crystal & symmetry & method & interband contribution to ε$_2$ at 3 eV & interband contribution to ε$_2$ at 5 eV \\
\hline
B$_8$Fe$_3$Nb$_7$ & P6/mmm & r²SCAN & 18 & 12 \\